r2SCAN run on Ru at the Σ13 symmetric tilt grain boundary of fcc Cu with boundary plane (510) and tilt axis [001], one segregated atom for every 0.98 nm² of boundary (remark: this method missed its lab check) finished: ΔE_seg for the most stable segregation site, bulk Cu substitutional reference (negative = attractive) = -0.28 eV